{"compound": "PtCuMo6", "space_group": "Pm-3", "method": "AM05", "bulk elastic modulus [GPa]": 279}
{"compound": "V2Ti2C3", "space_group": "C2/m", "method": "PET-OMat-S (machine-learned potential)", "bulk elastic modulus [GPa]": 204}
{"compound": "Zn3Ru6V2Nb", "space_group": "Immm", "method": "GGA-PBEsol", "bulk elastic modulus [GPa]": 249}
{"compound": "MnCo5Ga4", "space_group": "P4/mmm", "method": "MACE-MPA-0 (machine-learned potential)", "bulk elastic modulus [GPa]": 172}
{"compound": "YMoN3", "space_group": "Pmc21", "method": "SevenNet-l3i5 (machine-learned potential)", "bulk elastic modulus [GPa]": 104}
{"compound": "AuAgCs2F6", "space_group": "I4/mmm", "method": "SevenNet-l3i5+D3(BJ) (machine-learned potential)", "bulk elastic modulus [GPa]": 20}
{"compound": "Ga2AlAsTe3", "space_group": "Cm", "method": "r2SCAN meta-GGA", "bulk elastic modulus [GPa]": 40}
{"compound": "CaRhSiN", "space_group": "P4/nmm", "method": "MACE-MPA-0 (machine-learned potential)", "bulk elastic modulus [GPa]": 109}
{"compound": "Rh2SrSiGe", "space_group": "P4/nmm", "method": "PET-OMat-S (machine-learned potential)", "bulk elastic modulus [GPa]": 110}
{"compound": "MoW4Ta", "space_group": "P-3m1", "method": "GGA-PBEsol", "bulk elastic modulus [GPa]": 299}
{"compound": "Al5Cu2AgCo2", "space_group": "Cm", "method": "GGA-PBEsol", "bulk elastic modulus [GPa]": 137}
{"compound": "PtS2Cl2", "space_group": "C2/m", "method": "SevenNet-l3i5+D3(BJ) (machine-learned potential)", "remark": "doubtful: it relaxed to a cell whose proportions differ from the given one's by over 8%", "bulk elastic modulus [GPa]": 32}
{"compound": "MnPt2Fe", "space_group": "Cmmm", "method": "GGA-PBEsol", "bulk elastic modulus [GPa]": 190}
{"compound": "Sr2CsO6I", "space_group": "R3", "method": "SevenNet-0 (machine-learned potential)", "bulk elastic modulus [GPa]": 58}
{"compound": "Nb3Sc6LiNa2N12", "space_group": "Fmm2", "method": "MACE-MPA-0 (machine-learned potential)", "bulk elastic modulus [GPa]": 161}
{"compound": "CdS", "space_group": "P4_2/mnm", "method": "GGA-PBEsol", "bulk elastic modulus [GPa]": 56, "lab value": "CdS (greenockite, P63mc): bulk modulus = 60.7 GPa (single crystal, 298 K, adiabatic, constant electric field)"}
{"compound": "TaMo6", "space_group": "R-3", "method": "GGA-PBEsol", "bulk elastic modulus [GPa]": 270}
{"compound": "CaAg2GeS4", "space_group": "I222", "method": "PET-OMAD-S (machine-learned potential)", "bulk elastic modulus [GPa]": 47}
{"compound": "Rh5NiIn6", "space_group": "P2/m", "method": "PET-OMat-S (machine-learned potential)", "bulk elastic modulus [GPa]": 140}
{"compound": "InPd6Y2", "space_group": "P-3m1", "method": "GGA-PBEsol", "bulk elastic modulus [GPa]": 127}
{"compound": "Mn4UP2", "space_group": "P4_2/mnm", "method": "GGA-PBEsol", "bulk elastic modulus [GPa]": 256}
{"compound": "Hg2ZnMgSTe3", "space_group": "Amm2", "method": "GGA-PBEsol", "bulk elastic modulus [GPa]": 44}
{"compound": "Zn4MgSe4Te", "space_group": "Imm2", "method": "PET-OMat-S (machine-learned potential)", "bulk elastic modulus [GPa]": 50}
{"compound": "CrNb2Ta2N5", "space_group": "I4mm", "method": "MACE-MPA-0 (machine-learned potential)", "remark": "not the ground state", "bulk elastic modulus [GPa]": 286}
{"compound": "TaRuGe", "space_group": "P-6m2", "method": "GGA-PBEsol", "bulk elastic modulus [GPa]": 240}
{"compound": "AlPd3", "space_group": "Pm-3m", "method": "EAM (force field)", "bulk elastic modulus [GPa]": 153}
{"compound": "Ac2La4O8IBr", "space_group": "I4/mmm", "method": "SevenNet-l3i5 (machine-learned potential)", "bulk elastic modulus [GPa]": 60}
{"compound": "Hg5Ag3Sc2Y2", "space_group": "P1", "method": "PET-OMat-S (machine-learned potential)", "bulk elastic modulus [GPa]": 67}
{"compound": "TiIr3", "space_group": "P63/mmc", "method": "GGA-PBEsol", "bulk elastic modulus [GPa]": 320}
{"compound": "ZrMgLi2Se4", "space_group": "P2/m", "method": "PET-MAD-S 1.6 (machine-learned potential)", "bulk elastic modulus [GPa]": 47}
{"compound": "HfCu2Al", "space_group": "P63/mmc", "method": "PET-OMat-S (machine-learned potential)", "bulk elastic modulus [GPa]": 130}
{"compound": "Ti3Co3RuAl", "space_group": "C2221", "method": "PET-OMat-S (machine-learned potential)", "bulk elastic modulus [GPa]": 171}